With r2SCAN+rVV10, we obtain for pentakis(dimethylamido)tantalum adsorbed on a-SiO2 with a surface OH coverage of 4.1 per nm² (supercell area of 1.45 nm²) (remark: one patch of a glass that a learned potential made; the slab has a lower form) a change in the cell's dipole moment on adsorption (positive if its positive end points outward) of 0.75 e Å, a zero-point correction to the adsorption energy of 0.04 eV and a harmonic entropy of adsorption (250 °C, 1 bar) of -228 J/(mol K).